Simulation summary

r²SCAN+rVV10 run on Ru(0001)-(2×2) with 0.25 ML of O in hcp sites, surface Ru atom (bonded to 9 Ru, and to S of the adsorbate; 1.1 Å below the adsorbate-free surface's top heavy atom) beside intact adsorbed BuSH, coverage 0.99 per nm² finished: d_min(Ru–Ru) = 2.60 Å, largest bond length d(Ru–Ru) = 2.72 Å, r(Ru_surf–S_ads) = 2.40 Å